Simulation summary

rSCAN predicts that Sc4InN5 (R-3m) (+1% biaxial strain in the (0001) plane) has a calculated band-gap energy of 0.9 eV. DFT (PBE) predicts that BiSbSeTe2 (Imm2) (+2.25% uniaxial strain along [100]) has a lattice constant a of 4.544 Å, a unit-cell edge length b of 6.270 Å, a c-axis length of 22.07 Å, a crystal density of 7.024 g/cc, an average nearest-neighbor distance ⟨d_NN⟩ of 3.068 Å and a minimum first-shell coordination distance d_min of Sb of 2.935 Å. PET-OMAD-S (machine-learned potential) gives YInN2 (P4/mmm) a formation energy per atom of -0.8 eV per atom. DFT (PBE) gives SiGe (P3m1) (-1.5% uniaxial strain along [1-100], other dimensions held) a strain energy per atom of 2.483 meV atom⁻¹ and a σ_uniaxial (tensile > 0) of -2.409 GPa.